PET-OMAD-S (machine-learned potential) gives the (001) surface of YB12 (space group Fm-3m) (3.7 Å film) a surface energy of 3.36 J/m2.